[DFT (r2SCAN)] W4Tc in I4/m: mean linear thermal expansion coefficient at 300 K within the full quasi-harmonic approximation (r2SCAN) = 5.0 10⁻⁶/K, fraction of the positive contribution to thermal expansion canceled by modes with negative Grüneisen parameters at 300 K (r2SCAN) = 0.00 %
[DFT (r2SCAN)] N2 P2 Th3 in R-3m, rhombohedral: mean linear thermal expansion coefficient at 300 K within the full quasi-harmonic approximation (r2SCAN) = 6.7 10⁻⁶/K, fraction of the positive contribution to thermal expansion canceled by modes with negative Grüneisen parameters at 300 K (r2SCAN) = 0.00 %
[r²SCAN+rVV10] SrB2O3(OH)2 in P21: mean linear thermal expansion coefficient at 300 K within the full quasi-harmonic approximation (r2SCAN) = 11.4 10⁻⁶/K, fraction of the positive contribution to thermal expansion canceled by modes with negative Grüneisen parameters at 300 K (r2SCAN) = 0.00 %
[DFT (r2SCAN)] Ag1 Al2 Cu1 S4 in I-4, tetragonal: mean linear thermal expansion coefficient at 300 K within the full quasi-harmonic approximation (r2SCAN) = 8.3 10⁻⁶/K, fraction of the positive contribution to thermal expansion canceled by modes with negative Grüneisen parameters at 300 K (r2SCAN) = 5 %, lowest principal thermal expansivity at 300 K from r²SCAN = 0.3 10⁻⁶/K, maximum coefficient of linear thermal expansion in any direction at 300 K (r2SCAN) = 11.9 10⁻⁶/K
[DFT (r2SCAN)] As3 Rh4 in Pnma, orthorhombic: mean linear thermal expansion coefficient at 300 K within the full quasi-harmonic approximation (r2SCAN) = 10.1 10⁻⁶/K, fraction of the positive contribution to thermal expansion canceled by modes with negative Grüneisen parameters at 300 K (r2SCAN) = 0.00 %
[DFT (r2SCAN)] Mg2 N3 Nb1 in Cc, monoclinic: mean linear thermal expansion coefficient at 300 K within the full quasi-harmonic approximation (r2SCAN) = 9.0 10⁻⁶/K, fraction of the positive contribution to thermal expansion canceled by modes with negative Grüneisen parameters at 300 K (r2SCAN) = 1 %
[DFT (r2SCAN)] Au2 In1 Sc1 Sn1 Th1 in P-4m2, tetragonal: mean linear thermal expansion coefficient at 300 K within the full quasi-harmonic approximation (r2SCAN) = 10.6 10⁻⁶/K, fraction of the positive contribution to thermal expansion canceled by modes with negative Grüneisen parameters at 300 K (r2SCAN) = 0.00 %
[DFT (r2SCAN)] B8 Mo3 Ti1 in P21/m, monoclinic: mean linear thermal expansion coefficient at 300 K within the full quasi-harmonic approximation (r2SCAN) = 5.9 10⁻⁶/K, fraction of the positive contribution to thermal expansion canceled by modes with negative Grüneisen parameters at 300 K (r2SCAN) = 0.00 %
[DFT (r2SCAN)] B2 Be1 O4 in Cc, monoclinic: mean linear thermal expansion coefficient at 300 K within the full quasi-harmonic approximation (r2SCAN) = 3.0 10⁻⁶/K, fraction of the positive contribution to thermal expansion canceled by modes with negative Grüneisen parameters at 300 K (r2SCAN) = 0.00 %
[DFT (r2SCAN)] B1 C2 Ta3 in Cmcm, orthorhombic: mean linear thermal expansion coefficient at 300 K within the full quasi-harmonic approximation (r2SCAN) = 5.1 10⁻⁶/K, fraction of the positive contribution to thermal expansion canceled by modes with negative Grüneisen parameters at 300 K (r2SCAN) = 0.00 %
[DFT (r2SCAN)] Ba2 N1 O3 Os1 in Cmcm, orthorhombic: mean linear thermal expansion coefficient at 300 K within the full quasi-harmonic approximation (r2SCAN) = 10.2 10⁻⁶/K, fraction of the positive contribution to thermal expansion canceled by modes with negative Grüneisen parameters at 300 K (r2SCAN) = 0.00 %
[DFT (r2SCAN)] cubic BaOsO3: mean linear thermal expansion coefficient at 300 K within the full quasi-harmonic approximation (r2SCAN) = 8.6 10⁻⁶/K, fraction of the positive contribution to thermal expansion canceled by modes with negative Grüneisen parameters at 300 K (r2SCAN) = 0.00 %
[DFT (r2SCAN)] ordered AlTa0.25Nb0.75O4 in P2, monoclinic: mean linear thermal expansion coefficient at 300 K within the full quasi-harmonic approximation (r2SCAN) = 5.9 10⁻⁶/K, fraction of the positive contribution to thermal expansion canceled by modes with negative Grüneisen parameters at 300 K (r2SCAN) = 0.00 %
[DFT (r2SCAN)] Mg5 Ni3 O8 in I4/mmm, tetragonal: mean linear thermal expansion coefficient at 300 K within the full quasi-harmonic approximation (r2SCAN) = 10.7 10⁻⁶/K, fraction of the positive contribution to thermal expansion canceled by modes with negative Grüneisen parameters at 300 K (r2SCAN) = 0.00 %
[r²SCAN+rVV10] Bi3 Co1 N3 Sr8 in P4/mmm, tetragonal: mean linear thermal expansion coefficient at 300 K within the full quasi-harmonic approximation (r2SCAN) = 14.2 10⁻⁶/K, fraction of the positive contribution to thermal expansion canceled by modes with negative Grüneisen parameters at 300 K (r2SCAN) = 0.00 %